{"formula": "Ag self-diffusion along the Σ17 (410)[001] symmetric tilt grain boundary in fcc Ag", "xc": "r²SCAN", "remark": "this method missed its lab check; may depend on the cell's width", "migration energy of the Ag self-interstitial atom (SIA) in the [1-40] direction [eV]": 0.79}